Simulation summary

Calculations on the (0 1 0) surface plane of Fe-Ni compound Fe3Ni (Cmmm) (thickness t = 7.8 Å) with optB86b-vdW yield a work function of 5.0 eV. With PBEsol, we obtain for the (100) surface of MoAs2 (C2/m) (11.8 Å film) a work function of 4.6 eV.